First-principles data

SCAN predicts that a trigonal SnSi5(11-20) slab (space group P3m1, no. 156) (7.9 Å film, hydrogen-capped) has a CBM depth below vacuum of 3.45 eV.
r²SCAN+rVV10 gives a tetragonal Hf3TiCN3(110) slab (space group P4mm, no. 99) (11.3 Å film) (remark: doubtful) a mean density of states in a window of roughly ±0.2 eV centred on EF of 0.295 states/eV per atom.
PBEsol predicts that a gamma-stannous fluoride(001) slab (space group P41212, no. 92) (8.2 Å film) has an average nearest-neighbor distance of 2.074 Å, a slab thickness d between the centres of the outermost atoms of 7.013 Å and a minimum atomic pair distance r_min of 2.071 Å.
PBEsol predicts that Mn substituting for Au in Au (space group Fm-3m) (1 in 27) (remark: doubtful) has a mean density of states in a window of roughly ±0.4 eV centred on EF of 0.312 states/eV per atom.
optB86b-vdW predicts that rhombohedral Ta3Nb3Fe7 (space group R3m, no. 160) (remark: doubtful: it includes the strain energy of another functional's geometry) has a ΔHf of -0.18 eV/atom.
PET-MAD-S 1.6 (machine-learned potential) gives a hexagonal TaWN2(11-20) slab (space group P-6m2, no. 187) (7.2 Å film) a surface energy per unit area of 2.39 J m-2.
PBEsol predicts that an orthorhombic GeSc2Se2Te2(100) slab (space group Imm2, no. 44) (8.4 Å film) has a CBM depth below vacuum of 4.14 eV.
PBEsol predicts that the neutral B vacancy in rhombohedral MgB2TiO6 (space group R-3, no. 148) (40-atom cell) has a net spin magnetisation per cell of 3 Bohr magnetons and a maximum local spin moment of 0.359 Bohr magnetons.